Calculated properties

Q: What does DFT (r2SCAN) give for Sn3CuLa2 (Fmmm, orthorhombic)?
A: The 400–700 nm absorption cross section per volume of a sphere in water in the small-particle limit is 15 μm²/μm³ and the 700–1350 nm absorption cross section per volume of a sphere in water in the small-particle limit is 4.5 μm²/μm³.

Q: What does DFT (r2SCAN) give for NiBa2AsN (P4/mmm, tetragonal)?
A: The N(EF) is 0.32 per eV per atom.

Q: What does DFT (r2SCAN) give for InAcLaN3 (P21/m, monoclinic)?
A: The closest In–N contact distance is 2.19 Å, the closest La–N contact distance is 2.48 Å and the closest Ac–N contact distance is 2.73 Å.

Task: estimate the DFT (r2SCAN) result for Pd15Zn4Bi (P4/mmm).
Answer: number of electrons in occupied 4d states per Pd atom 9.4, mean energy of the filled palladium 4d states measured from the Fermi level -2.60 eV, number of electrons in occupied 3d states per Zn atom 10, mean energy of the filled zinc 3d states measured from the Fermi level -6.98 eV, number of electrons in occupied 6s states per Bi atom 1.8 and mean energy of the filled bismuth 6s states measured from the Fermi level -11.07 eV